At the r²SCAN+rVV10 level, rhombohedral MgCaAsBr [R-3m] shows a gap slope with pressure of -17.7 meV/GPa, a computed gap slope with log volume of 0.47 eV, a computed least direct gap slope with log volume of 0.10 eV and a hydrostatic bulk modulus of 26.5 GPa.